Within GGA-PBEsol, scandium aluminate (11$\bar{2}$0) (R3c) (d$_{slab}$ = 5.1 Å) is found to have an ionization potential of 6.48 eV. zincblende aluminum antimonide (110) (d$_{slab}$ = 13.1 Å) was studied in r2SCAN meta-GGA, where its electron affinity equals 4.22 eV. When the (110) surface of AlSb (F-43m) is measured, the electron affinity is 3.65 eV (single crystal, (110) face, photoelectric threshold minus gap). The (11-20) surface of TaNbN2 (P-6m2) (7.4 Å film) was studied in GGA-PBEsol, where its mean distance to the nearest neighbour equals 2.090 Å, its distance between the film's outermost nuclei equals 5.859 Å and its shortest distance between two atoms equals 1.998 Å. ordered ZnSe$_{0.5}$S$_{0.5}$ (11$\bar{2}$0) (P3m1) (d$_{slab}$ = 3.9 Å) was studied in GGA-PBEsol, where its calculated band gap equals 2.95 eV. Within r2SCAN meta-GGA, a neutral Al vacancy (8-fold site) in Y3Ti3Al2C2 (P4mm) (30-atom cell, from the pure elements) is found to have a formation energy of 3.27 eV. Within GGA-PBE, the (100) surface of In6Al (C2/m) (5.8 Å film) is found to have a work function of 3.91 eV. Within GGA-PBE, Cd$_{3}$Mg$_{4}$O$_{7}$ (C2/m) is found to have a calculated band gap of 0.95 eV. Substitutional Ba in strontium (Fm$\bar{3}$m) (1/27 substitution) was studied in DFT-LDA (remark: doubtful: it includes the strain energy of another functional's geometry), where its substitution energy equals 0.01 eV. A (001) film of GaN (about 8 Å thick, with Ti for the outermost Ga) was studied in RPBE, where its work function equals 2.16 eV. Within GGA-PBEsol, an O atom occupying a N lattice site in ordered Hf$_{0.5}$Zr$_{0.5}$N (P$\bar{6}$m2) (biaxial ε$_{∥}$ = -1.2% on (0001), 12.5% O) is found to have a density of states within about 0.4 eV of the Fermi level of 0.286 states/eV per atom. Within GGA-PBE, a S atom occupying an I lattice site in Cl$_{2}$INa$_{3}$ (P$\bar{3}$m1) (1 in every 4, with +2.4% equibiaxial strain parallel to (0001) in the ordered crystal's frame) is found to have a lattice constant a of 4.328 Å, a lattice constant c of 10.04 Å, a mean distance from the doped site to its 6 nearest neighbours of 3.002 Å and a change in volume per atom of -1.023 %. PbPdSr$_{4}$ (100) (Pmn2$_{1}$) (d$_{slab}$ = 5.3 Å) was studied in PET-OMAD-S (machine-learned potential), where its surface energy equals 0.26 J/m2. Ga2Al2SbAs3 (P3m1) was studied in GGA-PBE (remark: doubtful: it includes the strain energy of another functional's geometry), where its formation energy equals -0.32 eV/atom. The (0001) surface of α-Ga2O3 (R-3c) (6.8 Å film) was studied in PBE+D3(BJ), where its ionization potential equals 7.05 eV. AsGaInN (11$\bar{2}$0) (P3m1) (d$_{slab}$ = 3.7 Å) was studied in r2SCAN meta-GGA, where its ionization potential equals 5.39 eV. Mg$_{2}$O$_{3}$Zn (Immm) was studied in GGA-PBE, where its lattice constant a equals 3.029 Å, its lattice constant b equals 4.274 Å and its lattice constant c equals 9.073 Å. Within GGA-PBEsol, CLaLuO (11$\bar{2}$0) (R3m) (d$_{slab}$ = 5.3 Å) is found to have an electron affinity of 2.48 eV. CuPt-ordered In$_{0.5}$Al$_{0.5}$P (11$\bar{2}$0) (R3m) (d$_{slab}$ = 4.0 Å) was studied in GGA-PBEsol (remark: doubtful: it includes the strain energy of another functional's geometry), where its surface energy equals 0.65 J/m2. Within DFT-LDA, IrPtSi$_{2}$ (010) (Pmc2$_{1}$) (d$_{slab}$ = 6.0 Å) is found to have a work function of 3.72 eV. Within GGA-PBEsol, Mn$_{3}$Pt (0001) (P6$_{3}$/mmc) (d$_{slab}$ = 4.0 Å) (remark: doubtful) is found to have a work function of 5.22 eV. Within PBE+D3(BJ), a sheet of CdSiS3 (P3m1) (1 layer) is found to have a density of states at the Fermi level of 0.322 states/eV per atom. CNbOV (R3m) was studied in MACE-MPA-0 (machine-learned potential) (remark: doubtful: it relaxed to a cell whose proportions differ from the given one's by over 8%), where its elastic constant C11 equals 234.4 GPa, its elastic constant C12 equals 94.66 GPa, its elastic constant C13 equals 25.12 GPa, its elastic constant C33 equals 116.4 GPa and its elastic constant C44 equals -41.19 GPa. Within r2SCAN meta-GGA, a neutral W vacancy in WPt2 (Immm) (27-atom cell, Pt-rich) is found to have a formation energy of 1.30 eV. TaNbW12 (Cmmm) was studied in AM05, where its formation energy equals -0.04 eV/atom.